Simulation summary

We ran PET-OMat-S (machine-learned potential) on WReS4 (Pmmn) (remark: doubtful: it includes the strain energy of another functional's geometry) and found that its heat of formation is -0.57 eV per atom.